Calculated properties

formula & space group & system & method & electronic density of states at the Fermi energy, N(EF) [states/(eV atom)] \\
\hline
Ta2N & P-3m1 & randomly placed Ti atoms on Ta sites, 12.1 per 100 lattice sites, or 18% of the Ta sites & DFT-PBEsol & 0.42 \\